| Formula | Space group | System | Theory | Remark | Result |
|---|---|---|---|---|---|
| rutile SnO2 | P42/mnm | vacancy of O, net spin 1 μB at charge +1 and 0 μB at charge 0 | r2SCAN | from an extrapolated curve; such values missed their lab check | Franck–Condon shift dFC in charge state 0, from the geometry of charge state +1 0.63 eV; Huang–Rhys S of the final charge state 0 after a vertical transition at the geometry of charge state +1 23 |
| baddeleyite-type HfO2 | - | Nb–Al defect pair (Nb_Hf–Al_Hf), charge -1, spin 1/2, about C1 symmetry, nucleus: Nb with 7 O at 2.02 to 2.25 Å, part of the defect and with the most spin | HSE06 | not checked against measurements | ⁹³Nb quadrupole coupling constant e²Qq/h 113 MHz; quadrupolar asymmetry parameter ηQ 0.79 |
| wurtzite GaN | P63mc | S on N's site next to a vacancy of Ga, net spin 2 μB at charge 0 and 1 μB at charge -1 | DD-r²SCAN | from an extrapolated curve; such barriers missed their lab check, and real ones can be far lower | classical barrier for electron capture at charge state 0 (configuration-coordinate diagram) 0.54 eV; classical hole-capture energy barrier from the crossing of the configuration-coordinate curves, initial charge -1 0.66 eV |
| amorphous InGaZnO4 cooled from the melt at 3 K/ps | - | O atom (bonded to 1 In, 2 Ga and 1 Zn; to 1 In, 1 Ga and 1 Zn without the defect; 3.62 Å from the defect) at an O vacancy holding one H (charge -1; as H on metal; the missing O was bonded to 1 In, 1 Ga and 2 Zn; nearest metals Zn at 1.3 Å, Ga at 1.9 Å, Zn at 1.9 Å, In at 2.6 Å and Ga at 3.2 Å) | r2SCAN | such values missed their lab check; a learned potential made the glass; it may ionize in a larger cell; metals trap two of the electrons, and in HSE06 such forms are almost never as stable as charge +1 | ¹⁷O quadrupole coupling C_Q (eQV_zz/h) -2.63 MHz; ηQ 0.47 |
| Mo | Im-3m | complex of an interstitial N atom and a substitutional P_Mo defect, 108 atoms in the defect-free supercell | RPBE on rescaled r²SCAN geometries | not checked against measurements; the interaction reaches far, so further shells and periodic images may matter | binding energy (most stable structure identified, positive for attraction and negative for repulsion) 0.609 eV |
| ZnO | - | Sn–F defect pair (Sn_Zn–F_O), most stable configuration of each charge state | r2SCAN | the pair may not be bound; not checked against measurements | charge-state +3 relaxation volume, Fermi level pinned to the valence band edge 24.4 Å3; Ω_rel for q = +3 with EF at the conduction-band minimum 29.3 Å3; change in formation energy per unit tensile biaxial strain in the (001) plane for charge state +3 with the Fermi level at the valence band maximum -318 meV/%; ∂E_form/∂ε for [100] uniaxial loading with free lateral relaxation, tensile strain positive, charge +3, Fermi energy at the VBM -84 meV/% |
| dissociation of adsorbed SiHCl3 into SiHCl2* and Cl* on Si-terminated NiSi2(111) bearing 1.7 PF3 per nm² | - | lateral cell area: 1.15 nm² | harmonic transition-state theory on optB88-vdW//rev-vdW-DF2 | the same calculation in rev-vdW-DF2 missed its lab check on clean surfaces' barriers; DFT didn't follow the whole path | lg(k_fwd/s⁻¹) at 200 °C 7.6; lg(k_fwd/s⁻¹) at 300 °C 8.4; lg(k_fwd/s⁻¹) at 400 °C 9.0; log10 γ (reaction probability per gas-phase collision with the surface, no blocking by the layer, 300 °C) -2.7 |
| Pb-doped In2O3 (Ia-3, 4.8×10²⁰ cm⁻³, 1.56% of In sites substituted) | - | r2SCAN cell dimensions of the dopant-free crystal, periodic neutral dopants on 6-coordinate sites with O ligands, local point group 2, spin-orbit effects excluded | LAK on r²SCAN geometries | the same calculation in HSE06 missed its lab check; another form is close in energy, and other methods may prefer it | computed change in Eg with doping (host-like valence edge to host-like conduction edge) -0.137 eV |